{"formula": "interstitial O at the asymmetric 22° grain boundary (10 -9 -1 7)/(5 -11 6 7) in hcp Ru", "case": "site ranked 100 of 136 from the most stable by a learned potential, 0.84 solute atoms per nm²", "xc": "DFT (r2SCAN)", "remark": "not checked against measurements", "segregation energy vs. lowest-energy bulk site in Ru (E_seg < 0: bound) [eV]": -0.57}
{"formula": "CuAl2", "sg": "I4/mcm", "case": "free-standing 3.96 nm thick (110) film, 37 atomic layers, both faces Al-terminated and cut 1.35 Å above the next Al layer, 300 K, current along [001], by projection on atomic spheres", "xc": "DFT (r2SCAN)", "relative contribution of atomic layer 13 from the top (aluminum) to the ballistic conductance [%]": 2.5, "relative contribution of atomic layer 14 from the top (aluminum) to the ballistic conductance [%]": 1.2, "relative contribution of atomic layer 15 from the top (copper) to the ballistic conductance [%]": 6.1, "relative contribution of atomic layer 16 from the top (aluminum) to the ballistic conductance [%]": 1.2, "relative contribution of atomic layer 17 from the top (aluminum) to the ballistic conductance [%]": 2.5, "relative contribution of atomic layer 18 from the top (aluminum) to the ballistic conductance [%]": 1.2}
{"formula": "dissociative electron capture by AgI to give Ag + I⁻ in the gas phase", "xc": "PBE0-D3(BJ)//ωB97X-D3(BJ)", "remark": "not checked against measurements", "thermochemical onset at 0 K [eV]": -0.58}
{"formula": "gas-phase reaction Hdmpd → dmpd + H", "case": "Hdmpd: 2,4-dimethyl-1,3-pentadiene, dmpd: 2,4-dimethylpentadienyl", "xc": "PBE0-D3(BJ)", "remark": "not checked against measurements", "ΔH_r(T = 298 K) [kJ mol⁻¹]": 331.7, "reaction entropy ΔS at T = 298 K and p = 1 bar [J/(mol K)]": 101}
{"formula": "oxidation of the Si–H bond in the silicon cluster model Si(SiH3)2F–H by aqueous H2O2", "case": "1 M etchant, +3 explicit H2O, multi-step oxidation", "xc": "DLPNO-CCSD(T)/CBS//B3LYP-D4 plus ωB97M-V/SMD solvation", "remark": "this method missed its lab check; the change with temperature is unreliable", "decadic logarithm of the Eyring–Polanyi rate per bond in s⁻¹ at 80 °C with etchant at 1 mol dm⁻³": -5.0}
{"formula": "5-layer stack of MoS2 in AbA CaC BcB CbC BaB stacking", "case": "stacking listed bottom to top, anions in uppercase", "xc": "rev-vdW-DF2", "remark": "not checked against measurements", "separation of the closest atomic planes of layers 1 and 2 (numbered bottom to top) [Å]": 3.018, "separation of the closest atomic planes of layers 2 and 3 (numbered bottom to top) [Å]": 3.018, "separation of the closest atomic planes of layers 3 and 4 (numbered bottom to top) [Å]": 3.042, "separation of the closest atomic planes of layers 4 and 5 (numbered bottom to top) [Å]": 3.019}
{"formula": "reaction Al(EtCp)(CH3)2* → Al(EtCp)(CH3)* + CH3* on Al/Ni-terminated NiAl(110)", "xc": "r2SCAN+rVV10//rev-vdW-DF2", "remark": "the same calculation in rev-vdW-DF2 missed its lab check", "E_a from the adsorbed reactant [eV]": 0.41, "apparent activation barrier, referenced to the gas-phase reactant [eV]": -1.19}
{"formula": "wurtzite GaN", "sg": "P6_3mc, no. 186", "case": "V_Ga–Ge_Ga pair, charge -1, spin 1/2, about Cs symmetry, nucleus: Ge with 4 N at 1.79 to 1.91 Å, part of the defect, 5.12 Å from the atom with the most spin", "xc": "r2SCAN on HSE06 geometries", "C_Q(⁷³Ge) [MHz]": 36.9, "Voronoi atomic spin population ρ [electrons]": 0.000}
{"formula": "gas-phase dissociation Zr(MeCp)Me(OMe)⁺ → Zr(MeCp)(OMe) + CH3⁺", "xc": "ωB97M-V//ωB97X-D3(BJ)", "remark": "not checked against measurements", "reaction energy for dissociation at 0 K [eV]": 7.07}
{"formula": "amorphous multicomponent oxide with In, Ga and Zn cations in a mole ratio of 2:1:2", "case": "In atom (bonded to 5 O; 3.99 Å from the defect) at an O vacancy (charge +2; the missing O was bonded to 3 In; nearest metals In at 2.2 Å, In at 2.9 Å, In at 3.0 Å, Zn at 3.1 Å and Ga at 3.6 Å)", "xc": "DFT (r2SCAN)", "remark": "such values missed their lab check, which had only other elements; a learned potential made the glass", "¹¹⁵In C_Q [MHz]": -333, "asymmetry parameter η of the electric field gradient tensor": 0.43}
{"formula": "O3 adsorbed on bare Co(0001)", "case": "coverage 1.19 per nm², reacted: split into 3 × O (on Co), 2 O-O bonds opened", "xc": "rev-vdW-DF2", "remark": "the same calculation in r2SCAN+rVV10 missed its lab check; other products may be lower", "energy change on reactive adsorption of the gas-phase molecule (negative if exothermic) [eV]": -9.36}
{"formula": "single Ru adatom on a coherently strained Pd bilayer on a substrate of W(110)", "xc": "transition-state theory on PBEsol with r2SCAN+rVV10's prefactor", "remark": "not checked against measurements; the adatom is metastable, as it's lower once it enters or rearranges the surface; the added element's arrangement is assumed; the prefactor is assumed, and may be tenfold off", "k_ex per path, adatom ↔ surface atom (T = 25 °C) [s⁻¹]": 1.5e+07, "k_ex per path, adatom ↔ surface atom (T = 100 °C) [s⁻¹]": 1.8e+08, "k_ex per path, adatom ↔ surface atom (T = 250 °C) [s⁻¹]": 3e+09, "k_ex per path, adatom ↔ surface atom (T = 400 °C) [s⁻¹]": 1.5e+10}
{"formula": "reaction Mo(PhEt)* + O* → Mo(cyclo[C(CHCH3)CHCHCHCHCH])* + OH* on Mo(110)", "case": "PhEt: ethylbenzene", "xc": "harmonic transition-state theory on r2SCAN+rVV10//rev-vdW-DF2", "remark": "the same calculation in rev-vdW-DF2 missed its lab check on barriers", "base-10 logarithm of the per-site forward rate constant in s⁻¹ at 200 °C and unit coverages": 0.5, "base-10 logarithm of the per-site forward rate constant in s⁻¹ at 300 °C and unit coverages": 2.6, "base-10 logarithm of the per-site forward rate constant in s⁻¹ at 400 °C and unit coverages": 4.2, "base-10 logarithm of the per-site reverse rate constant in s⁻¹ at 300 °C and unit coverages": 7.2}
{"formula": "cyclo[CH2CH2CH2CH2CH]/MoSi2(10-11) (hexagonal, Si termination)", "xc": "r2SCAN+rVV10//rev-vdW-DF2", "remark": "the same calculation in rev-vdW-DF2 missed its lab check", "reaction energy of formation from gaseous CH4 and gaseous H2 [eV]": 3.53}
{"formula": "β-Si3N4(0001) slab capped with 6.0 NH2/nm² and 6.0 NH/nm²", "case": "etch step (*N)2(*NH)SnF + HF(g) + H2O(g) → (*N)2SnF2···*NH2 + H2O(g) (HF adding across the Sn-N back bond (to *NH), with H2O as the proton's relay; Sn in place of the reacting Si atom), lateral cell size: 1.50 nm²", "xc": "transition-state theory on HSE06-D3(BJ)//r2SCAN+rVV10 with a CCSD(T) cluster correction", "remark": "r2SCAN+rVV10 missed its lab check on barriers; a lower path may exist", "log base 10 of the per-second reaction rate constant of the adsorbed species at 25 °C": -7.7, "log base 10 of the per-second reaction rate constant of the adsorbed species at 250 °C": 0.6, "log base 10 of the per-second reaction rate constant of the adsorbed species at 600 °C": 5.0}
{"formula": "cubic NiSi2 (2 1 1)", "sg": "Fm-3m, no. 225", "xc": "r2SCAN+rVV10//rev-vdW-DF2", "remark": "not checked against measurements", "vacuum work function [eV]": 4.97, "measured": "NiSi2 (Fm-3m): work function = 5.03 eV"}
{"formula": "cubic GaAs", "sg": "F-43m, no. 216", "case": "N_As at the (110) APB, slid along the fault plane from the ideal geometry, net charge 0, vs. the equivalent bulk site", "xc": "HSE06 on r2SCAN geometries (VASP)", "remark": "not checked against measurements; the reference site may not be converged", "segregation energy at a site with 1 arsenic and 3 gallium neighbours, 1.1 Å from the fault centre [eV]": 0.363, "E_seg (3.0 Å from the fault midplane, coordinated by 4 Ga) [eV]": -0.194}
{"formula": "an isolated pair of neutral Ru and Pb atoms", "case": "lowest electronic state found, head-on collision, by centre-of-mass energy", "xc": "scalar-relativistic ωB97M-V", "remark": "not checked against measurements", "distance of closest approach r_0 at E = 300 eV [Å]": 1.000, "distance of closest approach r_0 at E = 1000 eV [Å]": 0.750, "distance of closest approach r_0 at E = 3000 eV [Å]": 0.550}
{"formula": "PtAl", "sg": "P213", "case": "free-standing 0.24 nm thick (100) film, 2 atomic layers, both faces Al/Pt-terminated and cut 0.92 Å above the next Al/Pt layer", "xc": "DFT (r2SCAN)", "remark": "this method missed its lab check on elements' work functions", "work function [eV]": 4.99}
{"formula": "amorphous In-Ga-Zn oxide (In:Ga:Zn = 2:1:1)", "case": "O atom (bonded to 3 In and 1 Ga at 1.95 to 2.44 Å), defect-free, quenched sample 4", "xc": "HSE06 on r2SCAN geometries", "remark": "such values missed their lab check; a learned potential made the glass", "¹⁷O quadrupole coupling C_Q (eQV_zz/h) [MHz]": 3.30}
{"formula": "Ti", "sg": "P63/mmc", "case": "C migration by the interstitial mechanism, at the highest saddle for diffusion within the (001) plane, C next to 6 Ti", "xc": "DFT (r2SCAN)", "net Bader charge of carbon [e]": -2.18, "carbon atomic volume V from Bader partitioning [Å3]": 14.0}
{"formula": "rhombohedral GaInZnO4", "sg": "R3m, no. 160", "case": "Rh_Ga defect", "xc": "r2SCAN with HSE06 band edges", "remark": "less sure for a partly filled d or f shell; the host's gap may be too narrow", "(2+/+) charge transition level above the VBM [eV]": 0.71, "(2+/+) charge transition level below the CBM [eV]": 2.32, "(+/0) charge transition level above the VBM [eV]": 1.46, "donor ionization energy (+/0) [eV]": 1.57, "acceptor ionization energy (0/−) [eV]": 2.88, "(0/−) charge transition level below the CBM [eV]": 0.15}
{"formula": "Si dangling bond backed by two O and one Si near the SiO2/Si(001) interface (model 2)", "case": "0.9 Å into the amorphous SiO2 from interface 1, total charge 0, reaction: Si-H + HF → Si-F + H2", "xc": "r2SCAN + transition-state theory with a kT/h prefactor", "remark": "one path at one site in one model; the reactants have a lower arrangement; not checked against measurements", "base-10 logarithm of the zero-point-corrected forward rate in s⁻¹ at 125 °C": -0.3, "base-10 logarithm of the zero-point-corrected forward rate in s⁻¹ at 400 °C": 5.3}
{"formula": "Si–N bond cleavage by H2O, aided by H2PO4⁻(aq), in the SiF3-N(SiH3)2 cluster model of silicon nitride", "case": "3 additional explicit H₂O, etchant at 1 mol L⁻¹, associative reaction path", "xc": "ωB97M-V/SMD//B3LYP-D4", "remark": "this method missed its lab check; another path, with a much lower barrier, may be taken instead; ωB97M-V's Si-N barriers are far below those from measured etch rates", "gas-phase electronic component of the free-energy barrier at 25 °C [kJ mol⁻¹]": 13.0, "continuum solvation correction ΔΔG_solv to the free-energy barrier at 25 °C [kJ mol⁻¹]": 35.2, "zero-point vibrational energy (ZPVE) contribution to the Gibbs energy of activation at 25 °C [kJ mol⁻¹]": -5.7, "thermal enthalpy term in the activation free energy at 25 °C [kJ mol⁻¹]": -2.3, "entropy correction (-TΔS) to the Gibbs activation energy at 25 °C [kJ mol⁻¹]": 4.4}
{"formula": "vacuum-separated HfO2 (101) slab containing 8 cation planes and constructed from the non-centrosymmetric orthorhombic structure (space group Pca2_1)", "case": "polarization along c, 2 OH⁻ adsorbed on the positive surface and 2 H⁺ on the negative surface per 36 Å² cell", "xc": "one-shot HSE06 on r2SCAN+rVV10 orbitals and geometries", "remark": "not checked against measurements; sensitive to the arrangement of H", "ionisation energy minus that of the adsorbate-free film (taken from the bulk valence band edge, mean of both sides) [eV]": -1.39}
{"formula": "H transfer to the surface (Si3H8* → SiH3SiHSiH3* + H*) on the Si-terminated C54-TiSi2(111) slab with a preadsorbed Si adlayer of 8.8 atoms nm⁻²", "case": "periodic surface cell of 1.36 square nanometres", "xc": "r2SCAN+rVV10//rev-vdW-DF2", "remark": "the same calculation in rev-vdW-DF2 missed its lab check on clean surfaces' barriers", "E_a from the adsorbed reactant [eV]": 0.81, "reverse activation energy relative to the separately adsorbed products [eV]": 1.70, "apparent activation barrier, referenced to the gas-phase reactant [eV]": 0.34}
{"formula": "Al5Y3O12 garnet", "case": "As_Y defect", "xc": "r2SCAN with HSE06 band edges", "remark": "a charge may not be stable; the host's gap may be too narrow", "(2+/+) charge transition level above the VBM [eV]": 1.50, "(2+/+) charge transition level below the CBM [eV]": 4.76, "(+/0) charge transition level above the VBM [eV]": 1.66, "donor ionization energy (+/0) [eV]": 4.59}
{"formula": "cubic CoSi2", "sg": "Fm-3m, no. 225", "case": "fluorite-type structure, under a constant hydrostatic pressure of 8 GPa, in shear on (001) along [110], other stresses relaxed, stress and strain counted from the hydrostatic state", "xc": "DFT (r2SCAN)", "separation of the neighboring silicon atoms pulled apart most when sheared to 0% strain [Å]": 2.624, "separation of the neighboring silicon atoms pulled apart most when sheared to 1.4% strain [Å]": 2.640, "separation of the neighboring silicon atoms pulled apart most when sheared to 3.5% strain [Å]": 2.665, "separation of the neighboring silicon atoms pulled apart most when sheared to 7% strain [Å]": 2.712, "separation of the neighboring silicon atoms pulled apart most when sheared to 10.5% strain [Å]": 2.767}
{"formula": "amorphous In-Ga-Zn oxide (In:Ga:Zn = 1:4:1)", "case": "O atom (bonded to 2 In and 1 Ga; 3.23 Å from the defect) at interstitial H (charge +1; as a hydroxyl; nearest metals Ga at 2.5 Å, Zn at 2.5 Å, In at 3.0 Å, Ga at 3.4 Å and In at 3.4 Å)", "xc": "LAK on r2SCAN geometries", "remark": "such values missed their lab check; a learned potential made the glass", "¹⁷O quadrupole coupling C_Q (eQV_zz/h) [MHz]": 5.98}
{"formula": "bare NiSi(010), in the setting Pnma, whose b is the shortest axis", "case": "O atom (in OH; bonded to H, and to Si of the surface; donating an H bond to O) of reacted H2O2 (split into 2 × OH (on Si)), coverage 0.89 per nm²", "xc": "PBEsol ΔSCF on r2SCAN+rVV10 geometries", "remark": "not checked against measurements; the thin slab distorts; the surface is metastable, as it has a lower form; other products may be lower", "O 1s CLS (ref. O bonded to H and O in gaseous H2O2, work function of the adsorbate-free surface added) [eV]": -5.03}
{"formula": "reaction RuCl* → Ru* + Cl* on Ru/Si-terminated CsCl-type RuSi(110)", "xc": "optB88-vdW//rev-vdW-DF2", "remark": "the same calculation in rev-vdW-DF2 missed its lab check", "E_a from the adsorbed reactant [eV]": 0.86}
{"formula": "CuAu-ordered GaAlAs2", "sg": "P-4m2", "case": "interstitial Au, an ordered alloy", "xc": "DD-RSH-CAM", "remark": "a lower state may be missing; this method missed its lab check", "highest thermodynamically stable charge state [e]": 1, "q_min (lowest stable charge state) [e]": -1}